First-principles data

At the PBEsol ΔSCF on r2SCAN+rVV10 geometries level, an O atom (bonded to Ru, and to Hf of the surface) of intact adsorbed RuO4 on fluorine-terminated m-HfO2(001) with a bridging F density of 7.6 nm⁻² (coverage 0.95 per nm²) (remark: its lab check passed, but had no case like this; one of several forms of this termination; the surface is metastable, as it has a lower form; less sure, as electrons probably drifted into a level that the hole pulls down) shows an O 1s binding energy (referenced to the vacuum level of the adsorbate-free surface, calibrated to one measured line) of 538.31 eV and an O 1s binding energy shift relative to the substrate peak of 1.80 eV.